Relaxed structures from a DFT study of interstitial Mg at the perfect screw dislocation in Si (Fd-3m)

They can include metastable forms and reference structures, such as a clean host or a free molecule. Learned potentials proposed many of the starting structures, and made any amorphous part.

The defect in the dipole's cell (MgSi576, charge +2), relaxed in r2SCAN:
577
Lattice="20.3435 -18.8596 1.9249 19.8426 18.8596 -1.9245 0 0 15.3992" pbc="T T T"
Si 28.889 9.824 -0.953
Si 13.286 8.961 -0.69
Si 26.655 9.085 -0.732
Si 13.279 6.606 -0.625
Si 15.504 9.77 -0.552
Si 24.411 13.012 -0.573
Si 17.761 5.876 -0.46
Si 24.43 5.933 -0.529
Si 19.972 9.041 -0.491
Si 22.192 9.848 -0.533
Si 15.507 12.127 -0.519
Si 22.189 12.206 -0.483
Si 19.978 6.685 -0.448
Si 17.724 12.931 -0.443
Si 17.788 3.522 -0.319
Si 17.705 15.285 -0.312
Si 19.915 16.104 -0.291
Si 13.57 -0.452 0.049
Si 15.735 0.364 -0.028
Si 39.068 0.386 0.009
Si 19.855 18.455 -0.044
Si 5.598 0.442 0.08
Si 28.784 0.553 0.337
Si 24.643 -3.503 0.397
Si 13.504 -2.81 0.36
Si 5.487 2.785 0.358
Si 34.54 3.479 0.4
Si 26.867 -2.694 0.542
Si 32.325 2.645 0.547
Si 11.319 -3.699 0.644
Si 7.719 3.508 0.608
Si 11.307 -6.017 0.719
Si 7.711 5.882 0.703
Si 29.144 -6.676 0.839
Si 30.011 6.69 0.864
Si 30.021 9.048 0.926
Si 9.055 -6.677 1.045
Si 9.926 6.649 1.05
Si 9.926 9.012 0.97
Si 31.359 -5.91 1.182
Si 27.755 6.038 1.183
Si 12.161 9.756 1.189
Si 25.542 9.856 1.242
Si 31.358 -3.533 1.279
Si 12.203 2.677 1.35
Si 27.685 3.727 1.345
Si 14.409 5.842 1.346
Si 25.544 12.22 1.302
Si 6.764 -2.662 1.379
Si 16.63 6.644 1.44
Si 23.316 6.713 1.409
Si 16.626 9 1.39
Si 23.315 9.07 1.375
Si 18.846 9.806 1.433
Si 14.382 12.908 1.392
Si 4.545 -3.484 1.501
Si 33.589 -2.807 1.528
Si 25.525 2.788 1.547
Si 14.424 3.485 1.493
Si 21.099 5.905 1.484
Si 18.84 12.161 1.476
Si 21.057 12.968 1.466
Si 10.286 -0.548 1.603
Si 18.911 2.735 1.639
Si 21.121 3.549 1.619
Si 21.031 15.322 1.605
Si 33.501 -0.465 1.829
Si 25.494 0.43 1.849
Si 23.329 -0.386 1.92
Si 2.201 0.417 1.907
Si 12.405 0.354 1.883
Si 18.988 0.386 1.904
Si 35.718 0.362 1.914
Si 16.781 -0.431 1.954
Si 6.677 -0.338 2.028
Si 19.164 -16.122 2.183
Si 21.374 -15.305 2.202
Si 21.275 -3.542 2.209
Si 16.832 -2.784 2.186
Si 21.35 -12.95 2.333
Si 19.088 -6.7 2.338
Si 21.307 -5.895 2.349
Si 14.619 -3.586 2.29
Si 23.485 -2.726 2.256
Si 35.667 2.704 2.273
Si 4.363 3.574 2.285
Si 16.888 -12.216 2.375
Si 23.568 -12.148 2.408
Si 16.877 -9.858 2.425
Si 23.566 -9.791 2.44
Si 19.1 -9.056 2.381
Si 14.633 -5.94 2.421
Si 14.664 -13.018 2.471
Si 25.789 -6.631 2.514
Si 10.155 -2.771 2.512
Si 12.416 -9.082 2.626
Si 25.786 -8.986 2.578
Si 12.418 -6.734 2.631
Si 28.04 -3.5 2.583
Si 31.156 3.497 2.575
Si 28.026 -5.869 2.702
Si 8.813 2.867 2.655
Si 31.158 5.861 2.703
Si 8.711 0.562 2.932
Si 28.791 0.575 2.861
Si 28.89 9.84 2.906
Si 7.934 -5.862 3.037
Si 11.059 5.847 3.043
Si 32.512 -6.753 3.105
Si 28.914 2.877 3.118
Si 7.946 -3.494 3.155
Si 30.246 -2.776 3.22
Si 11.061 3.481 3.183
Si 13.283 6.63 3.229
Si 26.648 6.737 3.169
Si 13.28 8.991 3.163
Si 26.659 9.091 3.15
Si 24.43 5.94 3.333
Si 15.505 9.777 3.298
Si 22.189 9.841 3.315
Si 15.501 12.133 3.328
Si 24.408 13.001 3.266
Si 34.718 -3.596 3.447
Si 17.754 5.869 3.388
Si 19.973 6.678 3.398
Si 19.969 9.034 3.356
Si 22.187 12.197 3.364
Si 17.719 12.938 3.408
Si 3.396 -2.717 3.483
Si 15.562 2.697 3.474
Si 17.777 3.513 3.526
Si 24.433 3.587 3.471
Si 17.698 15.293 3.54
Si 36.93 -2.788 3.552
Si 22.229 2.767 3.569
Si 19.908 16.107 3.564
Si 26.756 -0.346 3.724
Si 3.244 -0.378 3.821
Si 36.886 -0.436 3.788
Si 15.607 0.356 3.83
Si 22.286 0.418 3.832
Si 39.09 0.385 3.836
Si 19.838 18.456 3.83
Si 13.381 -0.458 3.931
Si 20.097 -0.404 3.859
Si 5.408 0.437 3.899
Si 32.505 0.359 3.859
Si 22.497 -16.094 4.101
Si 18.04 -15.341 4.141
Si 17.95 -3.569 4.126
Si 20.161 -2.755 4.104
Si 30.392 -0.556 4.133
Si 24.631 -3.492 4.242
Si 13.491 -2.802 4.209
Si 5.473 2.794 4.21
Si 18.011 -12.986 4.279
Si 24.688 -12.932 4.335
Si 20.231 -12.179 4.268
Si 20.222 -9.822 4.309
Si 15.756 -6.723 4.333
Si 22.436 -6.66 4.298
Si 17.974 -5.923 4.257
Si 34.527 3.493 4.255
Si 13.545 -12.233 4.44
Si 15.761 -9.079 4.366
Si 22.444 -9.019 4.35
Si 24.659 -5.854 4.394
Si 26.851 -2.673 4.359
Si 32.308 2.682 4.397
Si 26.911 -12.153 4.506
Si 13.542 -9.881 4.503
Si 26.91 -9.798 4.518
Si 11.259 -3.522 4.459
Si 7.658 3.683 4.495
Si 11.267 -5.896 4.556
Si 7.67 6.002 4.569
Si 29.148 -6.692 4.69
Si 30.018 6.664 4.691
Si 29.14 -9.05 4.764
Si 9.93 9.019 4.82
Si 30.021 9.027 4.767
Si 9.05 -6.658 4.905
Si 9.922 6.662 4.895
Si 31.399 -6.029 5.014
Si 27.801 5.906 5.039
Si 31.417 -3.71 5.082
Si 27.792 3.535 5.14
Si 12.16 9.764 5.065
Si 25.525 9.881 5.093
Si 6.773 -2.695 5.199
Si 12.214 2.648 5.228
Si 14.409 5.83 5.193
Si 16.627 8.998 5.238
Si 23.309 9.073 5.227
Si 25.53 12.234 5.157
Si 4.552 -3.501 5.338
Si 14.433 3.468 5.346
Si 21.091 5.909 5.334
Si 16.63 6.64 5.29
Si 23.306 6.716 5.26
Si 18.848 9.805 5.281
Si 18.845 12.162 5.321
Si 14.385 12.906 5.25
Si 21.063 12.972 5.313
Si 33.599 -2.816 5.375
Si 25.568 2.788 5.387
Si 8.692 0.532 5.452
Si 18.899 2.736 5.486
Si 21.107 3.555 5.467
Si 21.042 15.328 5.45
Si 33.675 -0.458 5.686
Si 6.573 -0.371 5.733
Si 18.967 0.385 5.732
Si 25.671 0.445 5.662
Si 16.778 -0.435 5.759
Si 23.451 -0.377 5.762
Si 2.201 0.415 5.806
Si 35.837 0.362 5.768
Si 12.302 0.324 5.877
Si 19.171 -16.125 6.027
Si 21.381 -15.314 6.048
Si 16.825 -2.784 6.026
Si 14.614 -3.592 6.135
Si 21.284 -3.533 6.062
Si 23.499 -2.719 6.112
Si 35.683 2.701 6.107
Si 4.36 3.573 6.141
Si 21.356 -12.958 6.181
Si 16.888 -12.208 6.227
Si 19.102 -9.05 6.233
Si 19.092 -6.694 6.192
Si 21.312 -5.888 6.2
Si 14.667 -13.01 6.327
Si 23.574 -12.156 6.258
Si 16.88 -9.852 6.277
Si 23.565 -9.801 6.289
Si 14.633 -5.946 6.261
Si 12.409 -9.083 6.446
Si 25.792 -9.021 6.42
Si 12.409 -6.726 6.433
Si 25.783 -6.659 6.355
Si 28.006 -3.513 6.397
Si 8.822 2.754 6.362
Si 31.129 3.494 6.433
Si 28.008 -5.878 6.541
Si 10.164 -2.881 6.505
Si 30.375 -0.592 6.645
Si 31.14 5.862 6.553
Si 28.889 9.822 6.746
Si 10.268 -0.576 6.782
Si 7.917 -5.857 6.897
Si 30.252 -2.898 6.917
Si 11.042 5.843 6.886
Si 32.51 -6.743 6.993
Si 7.917 -3.492 7.035
Si 11.03 3.476 7.005
Si 26.643 6.737 6.96
Si 13.286 8.961 7.009
Si 26.654 9.085 6.97
Si 28.919 2.77 7.065
Si 13.279 6.606 7.074
Si 15.504 9.769 7.148
Si 24.411 13.013 7.128
Si 17.76 5.876 7.241
Si 24.431 5.934 7.171
Si 19.971 9.041 7.209
Si 22.191 9.849 7.168
Si 15.507 12.126 7.178
Si 22.188 12.206 7.218
Si 34.716 -3.601 7.295
Si 3.416 -2.72 7.325
Si 15.579 2.705 7.335
Si 24.433 3.579 7.298
Si 19.977 6.685 7.253
Si 17.724 12.931 7.256
Si 36.925 -2.788 7.411
Si 22.226 2.766 7.405
Si 17.788 3.523 7.383
Si 17.706 15.285 7.385
Si 19.916 16.104 7.409
Si 32.399 0.323 7.552
Si 22.284 0.415 7.638
Si 13.57 -0.452 7.749
Si 3.374 -0.376 7.68
Si 20.078 -0.404 7.687
Si 26.649 -0.381 7.704
Si 36.885 -0.439 7.676
Si 15.735 0.364 7.672
Si 39.071 0.386 7.709
Si 19.855 18.455 7.656
Si 5.598 0.441 7.78
Si 20.152 -2.754 7.95
Si 28.769 0.538 7.911
Si 22.491 -16.092 7.962
Si 18.048 -15.336 7.985
Si 17.941 -3.564 7.973
Si 18.017 -12.983 8.124
Si 20.235 -12.179 8.113
Si 22.434 -6.666 8.148
Si 17.966 -5.92 8.106
Si 24.634 -3.513 8.092
Si 13.505 -2.81 8.06
Si 5.487 2.785 8.058
Si 34.534 3.477 8.087
Si 24.69 -12.932 8.195
Si 20.223 -9.824 8.156
Si 15.755 -9.078 8.216
Si 22.444 -9.022 8.198
Si 15.747 -6.722 8.184
Si 24.657 -5.87 8.239
Si 26.855 -2.707 8.223
Si 32.318 2.646 8.198
Si 13.53 -12.223 8.288
Si 13.526 -9.859 8.349
Si 11.319 -3.699 8.344
Si 7.719 3.507 8.308
Si 26.905 -12.134 8.404
Si 26.906 -9.784 8.395
Si 11.307 -6.017 8.419
Si 7.71 5.881 8.403
Si 29.143 -6.683 8.532
Si 30.015 6.68 8.541
Si 29.143 -9.046 8.616
Si 30.022 9.039 8.621
Si 9.055 -6.679 8.745
Si 9.925 9.011 8.669
Si 9.925 6.648 8.75
Si 31.364 -5.935 8.872
Si 31.374 -3.567 8.935
Si 27.705 3.701 8.901
Si 27.762 6.022 8.871
Si 12.162 9.751 8.891
Si 25.542 9.856 8.942
Si 12.203 2.678 9.05
Si 14.408 5.843 9.046
Si 25.545 12.22 9.004
Si 6.764 -2.662 9.079
Si 16.63 6.644 9.14
Si 23.317 6.713 9.106
Si 16.626 9 9.09
Si 23.315 9.07 9.075
Si 18.845 9.806 9.133
Si 14.383 12.905 9.092
Si 4.546 -3.484 9.202
Si 33.592 -2.816 9.224
Si 25.541 2.791 9.23
Si 14.423 3.486 9.193
Si 21.1 5.905 9.184
Si 18.84 12.161 9.176
Si 21.056 12.969 9.166
Si 10.286 -0.548 9.302
Si 18.912 2.735 9.341
Si 21.122 3.55 9.319
Si 21.031 15.322 9.306
Si 33.5 -0.469 9.478
Si 25.497 0.434 9.542
Si 23.331 -0.386 9.621
Si 2.201 0.417 9.607
Si 12.405 0.354 9.583
Si 18.987 0.386 9.606
Si 35.718 0.356 9.605
Si 16.781 -0.431 9.656
Si 6.677 -0.338 9.728
Si 19.162 -16.123 9.88
Si 21.372 -15.306 9.903
Si 21.274 -3.542 9.908
Si 16.832 -2.784 9.886
Si 21.348 -12.952 10.033
Si 19.087 -6.7 10.038
Si 21.306 -5.896 10.048
Si 14.619 -3.587 9.99
Si 23.485 -2.727 9.953
Si 35.665 2.699 9.956
Si 4.363 3.574 9.985
Si 16.887 -12.217 10.072
Si 23.567 -12.151 10.108
Si 16.877 -9.859 10.123
Si 23.562 -9.795 10.14
Si 19.099 -9.056 10.081
Si 14.633 -5.942 10.12
Si 14.664 -13.021 10.161
Si 25.78 -6.641 10.211
Si 10.155 -2.771 10.211
Si 31.159 3.498 10.238
Si 12.416 -9.086 10.322
Si 25.782 -8.994 10.277
Si 12.418 -6.737 10.331
Si 28.006 -3.527 10.266
Si 28.019 -5.891 10.398
Si 28.797 0.522 10.427
Si 8.813 2.868 10.355
Si 31.155 5.864 10.392
Si 8.711 0.562 10.632
Si 28.892 9.838 10.599
Si 7.934 -5.862 10.736
Si 28.888 2.885 10.721
Si 11.059 5.847 10.743
Si 32.514 -6.759 10.804
Si 26.662 9.085 10.847
Si 7.947 -3.493 10.855
Si 30.236 -2.904 10.882
Si 11.061 3.481 10.883
Si 13.283 6.631 10.931
Si 26.65 6.727 10.853
Si 13.279 8.993 10.866
Si 24.431 5.938 11.03
Si 15.504 9.777 10.999
Si 22.189 9.841 11.014
Si 15.501 12.133 11.03
Si 24.408 13.002 10.966
Si 34.721 -3.599 11.143
Si 17.754 5.869 11.088
Si 19.973 6.678 11.098
Si 19.969 9.034 11.056
Si 22.187 12.198 11.064
Si 17.718 12.938 11.108
Si 3.396 -2.717 11.183
Si 15.562 2.697 11.174
Si 17.777 3.513 11.227
Si 24.446 3.585 11.157
Si 17.698 15.294 11.241
Si 36.931 -2.789 11.251
Si 22.239 2.767 11.266
Si 19.908 16.108 11.264
Si 26.774 -0.352 11.411
Si 3.244 -0.377 11.522
Si 36.883 -0.437 11.483
Si 32.534 0.338 11.54
Si 15.605 0.356 11.53
Si 22.29 0.417 11.533
Si 39.088 0.385 11.535
Si 19.836 18.457 11.53
Si 13.38 -0.459 11.631
Si 20.1 -0.404 11.56
Si 5.409 0.437 11.599
Si 30.448 -0.688 11.658
Si 22.497 -16.094 11.801
Si 18.04 -15.342 11.84
Si 17.95 -3.569 11.826
Si 20.162 -2.755 11.804
Si 24.629 -3.492 11.94
Si 13.491 -2.802 11.908
Si 5.474 2.795 11.91
Si 18.01 -12.986 11.976
Si 24.688 -12.933 12.035
Si 20.231 -12.179 11.967
Si 20.221 -9.822 12.008
Si 15.755 -6.724 12.032
Si 22.436 -6.66 11.998
Si 17.974 -5.924 11.957
Si 34.559 3.495 11.959
Si 13.546 -12.237 12.131
Si 15.76 -9.081 12.064
Si 22.444 -9.019 12.05
Si 24.66 -5.855 12.093
Si 26.853 -2.678 12.057
Si 32.329 2.693 12.065
Si 26.911 -12.154 12.207
Si 13.54 -9.883 12.201
Si 26.909 -9.799 12.219
Si 11.259 -3.522 12.158
Si 7.659 3.684 12.195
Si 11.267 -5.896 12.254
Si 7.67 6.002 12.269
Si 29.145 -6.695 12.392
Si 30.023 6.674 12.378
Si 29.139 -9.053 12.465
Si 9.929 9.021 12.522
Si 30.021 9.037 12.465
Si 9.05 -6.659 12.602
Si 9.922 6.663 12.595
Si 31.401 -6.045 12.717
Si 27.809 5.925 12.732
Si 31.427 -3.725 12.789
Mg 29.81 1.523 12.848
Si 27.776 3.552 12.847
Si 12.159 9.768 12.769
Si 25.527 9.878 12.79
Si 6.773 -2.694 12.899
Si 12.213 2.648 12.927
Si 14.408 5.83 12.894
Si 16.627 8.998 12.938
Si 23.31 9.071 12.926
Si 25.531 12.232 12.856
Si 4.552 -3.501 13.039
Si 14.432 3.468 13.046
Si 21.091 5.909 13.033
Si 16.63 6.64 12.99
Si 23.307 6.715 12.958
Si 18.848 9.805 12.981
Si 18.844 12.162 13.022
Si 14.385 12.907 12.952
Si 21.063 12.972 13.013
Si 33.606 -2.821 13.073
Si 25.56 2.782 13.088
Si 8.692 0.532 13.152
Si 18.902 2.736 13.185
Si 21.112 3.554 13.164
Si 21.042 15.328 13.15
Si 33.674 -0.463 13.397
Si 6.573 -0.371 13.432
Si 18.967 0.385 13.431
Si 25.694 0.439 13.363
Si 16.778 -0.435 13.458
Si 23.463 -0.378 13.459
Si 2.2 0.415 13.506
Si 35.839 0.358 13.469
Si 12.301 0.323 13.577
Si 19.17 -16.126 13.726
Si 21.381 -15.314 13.748
Si 16.825 -2.784 13.726
Si 14.615 -3.592 13.834
Si 21.287 -3.531 13.762
Si 23.505 -2.719 13.814
Si 35.687 2.695 13.822
Si 4.36 3.574 13.84
Si 21.355 -12.958 13.881
Si 16.889 -12.211 13.926
Si 19.101 -9.05 13.933
Si 19.092 -6.694 13.891
Si 21.313 -5.888 13.901
Si 14.662 -13.006 14.025
Si 23.575 -12.156 13.958
Si 16.878 -9.852 13.976
Si 23.565 -9.8 13.989
Si 14.633 -5.946 13.96
Si 12.412 -9.082 14.144
Si 25.792 -9.02 14.121
Si 12.409 -6.725 14.132
Si 25.782 -6.657 14.057
Si 27.992 -3.511 14.103
Si 8.822 2.754 14.061
Si 28.009 -5.879 14.245
Si 10.164 -2.881 14.204
Si 31.15 3.551 14.204
Si 31.136 5.915 14.258
Si 10.267 -0.576 14.481
Si 30.393 -0.613 14.466
Si 7.917 -5.858 14.595
Si 30.244 -2.926 14.618
Si 11.042 5.843 14.586
Si 32.508 -6.737 14.707
Si 7.916 -3.493 14.734
Si 11.03 3.476 14.705
Si 26.642 6.735 14.663
Si 28.881 2.852 14.886
Si 34.715 -3.598 15.004
Si 3.416 -2.719 15.025
Si 15.579 2.705 15.033
Si 24.436 3.579 15.006
Si 36.924 -2.787 15.112
Si 22.228 2.765 15.104
Si 32.426 0.327 15.283
Si 22.288 0.413 15.335
Si 3.374 -0.376 15.379
Si 20.08 -0.404 15.384
Si 26.67 -0.365 15.413
Si 36.881 -0.439 15.384
Si 20.154 -2.754 15.65
Si 22.492 -16.092 15.662
Si 18.052 -15.336 15.686
Si 17.942 -3.564 15.672
Si 18.017 -12.983 15.825
Si 20.236 -12.178 15.813
Si 22.437 -6.662 15.848
Si 17.967 -5.919 15.806
Si 24.69 -12.931 15.895
Si 20.224 -9.822 15.856
Si 15.757 -9.076 15.916
Si 22.446 -9.019 15.898
Si 15.747 -6.719 15.883
Si 24.662 -5.863 15.942
Si 13.54 -12.215 15.994
Si 26.905 -12.132 16.105
Si 13.528 -9.851 16.051
Si 26.908 -9.781 16.096
Si 29.144 -9.04 16.317
